With DFT (PBEsol), we obtain for tetragonal BaCoGa6 in P4/mmm a cell volume per atom of 19 Å^3/atom. With DFT (PBEsol), we obtain for tetragonal SrMg2Hg2 in I4/mmm a cell volume per atom of 26 Å^3/atom. Calculations on rhombohedral Pb5Mg2Se2Te5 in R3m with DFT (r2SCAN) yield a cell volume per atom of 31 Å^3/atom. Calculations on tetragonal TaPtNi2 in P4/mmm with hybrid DFT (HSE06) yield a cell volume per atom of 13 Å^3/atom.